First-principles data

- Pd2GeSi [Pmn21], (100) surface, 6.9 Å film: rev-vdW-DF2 work function 4.7 eV
- Ta2Nb3WC6 [C2/m], (100) surface, 4.7 Å film: DFT-PBEsol surface energy 3.5 J m-2